First-principles data

Calculations on Cu3CSe (Pmmm) (+1.5% uniaxial strain along [100]) with SevenNet-l3i5 (machine-learned potential) yield a volume of 14.1 Å³/atom. Calculations on BiInSe$_{2}$Te (R3m) with SevenNet-l3i5+D3(BJ) (machine-learned potential) (remark: without LO-TO splitting) yield a highest zone-center phonon of 170 cm-1. With DFT-PBE, we obtain for BeCd$_{3}$O$_{4}$ (Cm) a density of 6.061 g/cm³, a mean distance to the nearest neighbour of 1.932 Å, a lattice constant a of 12.42 Å, a lattice constant b of 3.412 Å, a lattice constant c of 5.916 Å and a β of the conventional cell of 116.3 °. With DFT-r2SCAN, we obtain for ordered WRuGe$_{0.5}$Si$_{3.5}$ (Pm) (remark: doubtful: it includes the strain energy of another functional's geometry) a formation energy of -0.23 eV/atom. Calculations on Sc$_{2}$Ge$_{2}$Te$_{5}$ (P$\bar{3}$m1) (+3% axial strain in the [1$\bar{1}$00] direction) with rev-vdW-DF2 yield an energy relative to the unstrained cell of 5.024 meV/atom and a uniaxial stress, positive in tension of 1.904 GPa. With DFT (LDA), we obtain for SnSeS (P1) (+1% biaxial strain in (001), no Poisson relaxation) an electron effective mass of 0.28 m_e. With SCAN, we obtain for RbPbI$_{2}$Br (P4/mmm) (under an applied pressure of 1 GPa) a calculated smallest direct gap of 1.373 eV. Calculations on GaBAs$_{2}$ (P$\bar{4}$m2) with TASK yield an electron effective mass of 0.24 m_e. Calculations on Ba$_{3}$Zr$_{2}$SnO$_{9}$ (Pmm2) (fixed Ba$_{3}$Ti$_{2}$SnO$_{9}$ cell) with DFT-PBEsol (remark: doubtful) yield a hole mass (harmonic mean over directions) of 1.139 m_e. With r2SCAN+D3(BJ), we obtain for ordered AlTe$_{0.5}$Se$_{0.375}$S$_{0.125}$ (P3m1) (under biaxial strain of -3.6% in the (0001) plane) a lattice constant a of 3.750 Å, a lattice constant c of 34.23 Å, a density of 3.965 g/cm³, a mean distance to the nearest neighbour of 2.499 Å, a shortest distance from Te to its first shell of neighbours of 2.588 Å and a longest distance from Te to its first shell of neighbours of 2.589 Å. Calculations on ordered InP$_{0.5}$As$_{0.5}$ (P$\bar{4}$m2) with DFT-HSE06 yield a calculated smallest direct gap of 0.424 eV. Calculations on TiSn$_{3}$Se$_{8}$ (R$\bar{3}$m) with DFT-PBEsol yield a volume of 25.2 Å³/atom. Calculations on PdAu2In3 (R3m) (at 8 GPa) with DFT-r2SCAN yield a volume of 20.6 Å³/atom. Calculations on L10 MnPd (P4/mmm) ([100], [001] shear strain component = +3%) with WC yield a magnetic moment of 0.00 μB/atom. With MACE-MPA-0 (machine-learned potential), we obtain for ScAu$_{2}$ (I4/mmm) a volume of 18.8 Å³/atom. Calculations on Y3Ni13B2 (P6/mmm) with DFT-PBEsol yield a magnetic moment of 0.05 μB/atom. Experiment gives Y3Ni13B2 (phase not stated) a saturation moment per atom of 0.0139 μB (5 K, in 5 T, weak ferromagnetism). Calculations on InAl5As6 (Pmm2) with DFT-r2SCAN (remark: doubtful) yield an electron effective mass of 0.35 m_e. With PBE+U, we obtain for Li$_{2}$Fe$_{2}$F$_{7}$ (Imm2) a magnetic moment of 0.09 μB/atom. Calculations on yttrium oxychloride (Cmme) (fixed NdOCl cell) with r2SCAN+rVV10 (remark: doubtful) yield a hole mass (harmonic mean over directions) of 1.003 m_e. Calculations on LiBiSn2O6 (P4/mmm) with MACE-MPA-0 (machine-learned potential) yield a formation energy of -1.53 eV/atom. With PET-OMAD-S (machine-learned potential), we obtain for Ta$_{4}$BC (P4/mcc) a bulk modulus of 257 GPa. Calculations on Cu$_{2}$AgSn$_{2}$ (P3m1) with DFT-PBE yield a formation energy of 0.10 eV/atom. Calculations on ScYO$_{3}$ (R3c) (uniaxial [0001] strain of -2.25%, laterally clamped) with PBE0 yield a calculated smallest direct gap of 6.825 eV. Calculations on Pb$_{7}$S$_{5}$Te$_{2}$ (C2/m) (-1.5% axial strain in the [010] direction) with DFT-PBEsol yield an energy relative to the unstrained cell of 1.144 meV/atom and a uniaxial stress, positive in tension of -0.882 GPa. With PET-OMat-S (machine-learned potential), we obtain for Ba$_{2}$TiMnO$_{6}$ (P4/mmm) (remark: not the ground state; without LO-TO splitting) a highest zone-center phonon of 573 cm-1. With DFT-PBE, we obtain for a sheet of VSSe a largest spin moment on one atom of 0.947 μB. With DFT (LDA), we obtain for InScO$_{3}$ (P6$_{3}$/mmc) a volume of 12.5 Å³/atom. With PET-OMat-S (machine-learned potential), we obtain for ZrSnS$_{2}$Se$_{2}$ (C2) a volume of 33.4 Å³/atom. Calculations on Hf$_{3}$NbO$_{8}$ (Pm$\bar{3}$m) (under biaxial strain of +3% in the (001) plane) with DFT-PBE (remark: doubtful: the average over energy may be far from the value at the Fermi level itself, and can even change the other way) yield a density of states within about 0.4 eV of the Fermi level of 0.332 states/eV per atom. With DFT-PBE, we obtain for ordered Ge$_{0.5}$Si$_{0.5}$O$_{2}$ (P6$_{3}$) (under biaxial strain of -1% in the (0001) plane) an energy relative to the unstrained cell of 1.009 meV/atom and a mean in-plane stress, positive in tension of -0.742 GPa. With DFT-PBEsol, we obtain for W3MoO12 (P4mm) a lattice constant a of 5.321 Å, a lattice constant c of 7.877 Å, a density of 6.251 g/cm³ and a mean distance to the nearest neighbour of 1.826 Å. Calculations on a two-dimensional (2D) nanosheet of ordered PdSe$_{0.5}$Te$_{0.5}$ (fixed Mn$_{2}$SeTe cell) with HSEsol yield a calculated band gap of 0.00 eV.